{"formula": "Sn₂HgS₃", "sg": "I4/mmm", "case": "(110) face, 11.5 Å thick", "xc": "LDA", "electron affinity [eV]": 4.23}
{"formula": "YOs2Si2", "sg": "I4/mmm", "case": "neutral Os-on-Si antisite, 25-atom cell", "xc": "BEEF-vdW", "density of states within about 0.4 eV of the Fermi energy [states/eV per atom]": 0.582}
{"formula": "Mg₂NiO₃", "sg": "P3̄m1", "case": "(112̄0) face, 7.5 Å thick", "xc": "PBEsol", "largest atomic spin magnetic moment [μB]": 1.540}
{"formula": "PtSbSe", "sg": "P3m1", "case": "(112̄0) face, 15.5 Å thick", "xc": "HSE06", "density of states within about 0.2 eV of the Fermi energy [states/eV per atom]": 0.243}
{"formula": "CoNi", "sg": "Pnma", "xc": "PBEsol+DMFT", "largest persistent d-electron local moment in the paramagnet [μB]": 1.071, "largest equal-time local magnetic moment of any d shell [μB]": 1.690, "quasiparticle mass enhancement": 2.591}
{"formula": "Fe₄Pd₄Ni₅", "case": "(100) surface slab, approximately 9 Å thick, indexed in the ordered unit cell, with Co on the outermost Fe sites", "xc": "HSE06", "magnetization M [μB per atom]": 1.34}
{"formula": "GaS", "sg": "R3̄m", "case": "bismuth incorporated on the sulfur sublattice, 1-in-26 replacement", "xc": "r²SCAN+D3(BJ)", "ΔE_sub [eV]": 3.12}
{"formula": "Ta2Cr2O11", "sg": "R-3m", "case": "sheet, 2 layers", "xc": "PET-OMat-S+D3(BJ) (machine-learned potential)", "cleavage energy E_cl [J/m²]": 0.31}